Computed values

* cubic MgZn3Se4 (P-43m, #215), Re dopant on a Mg site (Re(Mg)), an ordered alloy: DD-RSH-CAM nearest-neighbour Re–Se distance, charge state +3 2.34 Å, Re displacement from the ideal lattice site, charge state +3 0.04 Å, nearest-neighbour Re–Se distance, charge state +2 2.38 Å, Re displacement from the ideal lattice site, charge state +2 0.02 Å, nearest-neighbour Re–Se distance, charge state +1 2.42 Å, Re displacement from the ideal lattice site, charge state +1 0.01 Å
* cubic MgZn7Se8 (F-43m, #216), Re dopant on a Mg site (Re(Mg)), an ordered alloy: r2SCAN meta-GGA nearest-neighbour Re–Se distance, charge state +3 2.36 Å, Re displacement from the ideal lattice site, charge state +3 0.03 Å, nearest-neighbour Re–Se distance, charge state +2 2.39 Å, Re displacement from the ideal lattice site, charge state +2 0.02 Å, nearest-neighbour Re–Se distance, charge state +1 2.41 Å, Re displacement from the ideal lattice site, charge state +1 0.01 Å